Computed values

We ran DD-RSH-CAM on Pd on Al's site in InAl3P4 (P-43m) (an ordered alloy) and found that its distance from the Pd atom to its nearest neighbour, P (charge +1) is 2.35 Å, its displacement of the Pd atom from the lattice site (charge +1) is 0.08 Å, its distance from the Pd atom to its nearest neighbour, P (charge 0) is 2.35 Å, its displacement of the Pd atom from the lattice site (charge 0) is 0.16 Å, its distance from the Pd atom to its nearest neighbour, P (charge -1) is 2.40 Å and its displacement of the Pd atom from the lattice site (charge -1) is 0.04 Å. We ran r2SCAN meta-GGA on the point defect Pd_Al in B3 AlP and found that its distance from the Pd atom to its nearest neighbour, P (charge -1) is 2.36 Å, its displacement of the Pd atom from the lattice site (charge -1) is 0.14 Å, its distance from the Pd atom to its nearest neighbour, P (charge -2) is 2.37 Å and its displacement of the Pd atom from the lattice site (charge -2) is 0.05 Å.